Tin in an interstitial position (Sn_i) in V2AlC (No. 194) was studied in r²SCAN (remark: not checked against measurements; it pushes an atom of Al off its site), where its E_sol(Sn) vs. bulk Sn equals 4.25 eV. Ta(NtBu)(NEt2)3 adsorbed on Si(100)-(2×1), with one NH2 and one H on each dimer, and every NH2 on the same side of the row (coverage 0.42 per nm², intact) was studied in r2SCAN+rVV10, where its net atoms-in-molecules (Bader) charge on the adsorbate equals -0.01 e and its adsorbate-induced shift of the vacuum level equals -0.20 eV.